Simulation summary

GGA-PBEsol run on BaAl₂HfO₆ (space group R32) finished: atomic volume = 10.8 A^3/atom